First-principles data

the Langmuir–Hinshelwood step H2* + F* → HF* + H* on the (111) surface of Rh precovered with 11.9 F per nm² (periodic surface cell of 1.01 square nanometres) was studied in harmonic transition-state theory on RPBE//rev-vdW-DF2, where its log10 of the forward reaction rate per site in s⁻¹ at unit coverages and 200 °C equals 11.4, its log10 of the forward reaction rate per site in s⁻¹ at unit coverages and 300 °C equals 11.6 and its log10 of the forward reaction rate per site in s⁻¹ at unit coverages and 400 °C equals 11.7. N2H4* → 2 NH2* on Ir(111) with 1.2 EtCp/nm² preadsorbed (periodic surface cell of 1.61 square nanometres) was studied in harmonic transition-state theory on r²SCAN+rVV10//rev-vdW-DF2 (remark: the same calculation in rev-vdW-DF2 missed its lab check on clean surfaces' barriers), where its base-10 logarithm of the forward reaction rate constant in s⁻¹ at 200 °C equals 8.5, its base-10 logarithm of the forward reaction rate constant in s⁻¹ at 300 °C equals 9.1, its base-10 logarithm of the forward reaction rate constant in s⁻¹ at 400 °C equals 9.6 and its log10 of the reverse rate constant in s⁻¹ at 300 °C, per site at unit coverages equals -0.6. the reaction N2H4* → 2 NH2* on Mo(321) precovered with 2.4 (Cp) per nm² (1.67 nm² cell) was studied in harmonic transition-state theory on r²SCAN+rVV10//rev-vdW-DF2 (remark: the same calculation in rev-vdW-DF2 missed its lab check on clean surfaces' barriers; the layer has a lower arrangement that the search missed), where its base-10 logarithm of the forward reaction rate constant in s⁻¹ at 200 °C equals 9.0, its base-10 logarithm of the forward reaction rate constant in s⁻¹ at 300 °C equals 9.8 and its base-10 logarithm of the forward reaction rate constant in s⁻¹ at 400 °C equals 10.3.